Crystal  Symmetry  Case  experiment  Theory  Remark  Mean electron effective mass [electron masses]
Al2TeSe4  C2/m  -  -  SCAN  -  0.31
triclinic C34H44  P-1  at 1 GPa  -  BEEF-vdW  -  4.15
MgZnSe2  R3m  +1.6% biaxial strain in the (10-10) plane  -  HSE06  -  0.16
orthorhombic TaAuLi2Se2S2  Fmm2  on the lattice of Li2AgTaSe2S2  -  PBEsol  -  0.36
hexagonal HgRbNO3Cl2  P63/mmc  on the lattice of CsHgNO3Cl2  -  r2SCAN  -  1.05
MgBeZn4S6  Cm  -2% uniaxial strain along [100]  -  HSE06  -  0.24
PbMg2SeTe2  P3m1  -  -  PBEsol  -  0.57
rhombohedral PdSrSb2O6  R3  -  -  rSCAN  -  1.14
monoclinic Ga2In2GeO8  C2/m  -3% biaxial strain in the (001) plane  -  PBEsol  -  0.25
orthorhombic C6H2Cl2N2O  P212121  -  -  r2SCAN+D3(BJ)  -  4.50
trigonal Fr3HI2  P-3m1  -  -  r2SCAN  -  0.44
monoclinic Ge2SeTe  Cm  -  -  mBJ  doubtful  0.23
monoclinic Ge4SSe2Te  Pm  -  -  TASK  -  0.30
orthorhombic C8H4Cr2S8P2  Cmce  -  -  LDA+U  doubtful  1.73
triclinic C8H6CrO4  P-1  -  -  r2SCAN+rVV10  doubtful  7.08
triclinic C4H6N2O4  P-1  at 3 GPa  -  r2SCAN+D3(BJ)-ATM  doubtful  3.95
monoclinic TlAuI4  C2/m  -  -  rev-vdW-DF2  doubtful: the gap is so narrow that the bands may be inverted  0.33
C4H3FeO4P  Cc  -  -  r2SCAN+D3(BJ)  doubtful  3.88
hexagonal CdPbSe2  P63mc  -4.5% uniaxial strain along [11-20], other dimensions held  -  PBEsol  -  0.24
orthorhombic AlGa4P2As3  Imm2  -  -  vdW-DF3-opt1  -  0.07
rhombohedral C3H12AlN  R3m  at 2 GPa  -  rVV10  doubtful  1.90
N-niobia  -  -2.4% biaxial strain in the (001) plane  Nb2O5 (α): electron mass = 4 m_e (oxygen-deficient, n-type, Seebeck effect)  HSE06  -  0.77
monoclinic C (carbon)  C2/m  +1% uniaxial strain along [100], other dimensions held  unstrained C (diamond, Fd-3m): electron mass = 0.386 m_e (single crystal, conductivity, time-resolved cyclotron resonance)  SCC-DFTB (tight binding)  -  0.85
orthorhombic CaAlF5 (calcium pentafluoroaluminate)  Immm  -  -  r2SCAN  -  0.61